{"formula": "MoO₂Cl₂ on Ge(110) whose top Ge atoms each carry one H", "case": "coverage 0.74 per nm², intact", "xc": "r2SCAN+rVV10", "minimum non-bonding separation of adsorbate Mo from surface H [Å]": 2.75, "largest-magnitude change in Mo-Cl bond length on adsorption (signed) [Å]": 0.007, "largest-magnitude change in Mo-O bond length on adsorption (signed) [Å]": 0.005}